First-principles data

amorphous In-Ga oxide (In:Ga = 3:1) was studied in r²SCAN (remark: a learned potential made the glass), where its population of 4-fold Ga sites as a share of all Ga equals 57 %, its population of 5-fold Ga sites as a share of all Ga equals 37 % and its population of 6-fold Ga sites as a share of all Ga equals 6 %.
amorphous InGaZnO4 of low density (4.75 g/cm³) was studied in r²SCAN (remark: a learned potential made the glass), where its population of 4-fold Ga sites as a share of all Ga equals 90 % and its population of 5-fold Ga sites as a share of all Ga equals 10 %.
amorphous ternary In-Ga-O oxide, In:Ga = 1:5 by atom count was studied in r²SCAN (remark: a learned potential made the glass), where its population of 4-fold Ga sites as a share of all Ga equals 56 %, its population of 5-fold Ga sites as a share of all Ga equals 39 % and its population of 6-fold Ga sites as a share of all Ga equals 5 %.
Within r²SCAN, amorphous In-Ga-Zn oxide (In:Ga:Zn = 1:3:2) (remark: a learned potential made the glass) is found to have a population of 4-fold Ga sites as a share of all Ga of 77 %, a population of 5-fold Ga sites as a share of all Ga of 22 % and a population of 6-fold Ga sites as a share of all Ga of 1 %.